a photodiode's simulation (drift-diffusion, with HSE06's gap and AMSET on r²SCAN's bands) gives Ba4PtO6 (No. 167) a photodiode 3 dB bandwidth of 0.19 GHz, a product of 3 dB bandwidth and QE of 0.19 GHz, a photocurrent density at saturation of 19.7 A/cm² and a QE at 248 nm of 100 %.